Computed values

| compound | symmetry | case | functional | calculated energy band gap [eV] |
|---|---|---|---|---|
| AmCl3 | P63/m | (0001) surface, 8.2 Å film | PBEsol+U | 1.77 |